Calculated properties

| Crystal | Case | Functional | Remark | Result |
|---|---|---|---|---|
| bare TiN(100) slab | bis(ethylcyclopentadienyl)ruthenium adsorbed on a full inhibitor layer of butylphosphonic acid (bound by BuPO3H2 → PC4H10O3* + ½ H2; 5.6 per nm²), A = 1.78 nm², P = 10 Pa | transition-state theory on optB88-vdW//r2SCAN+rVV10 | not checked against measurements; its electronic state is in doubt; with estimated vibrations | log10(equilibrium coverage) of the molecularly adsorbed species at 250 °C, as a fraction of sites and with reactions neglected -9.5 |
| NH2/NH-terminated amorphous Si3N4 (4.3 NH2/nm², 4.3 NH/nm²) | MoO2Cl2 adsorbed on a full inhibitor layer of butyltrihydroxysilane (bound by Si(nBu)(OH)3 + NH2* → SiC4H11O3* + NH3; 3.4 per nm²), A = 1.16 nm², P = 10 Pa | transition-state theory on HSE06-D3(BJ)//r2SCAN+rVV10 | not checked against measurements; one patch of a glass that a learned potential made; the slab has a lower form; with estimated vibrations | log10(equilibrium coverage) of the molecularly adsorbed species at 400 °C, as a fraction of sites and with reactions neglected -9.5 |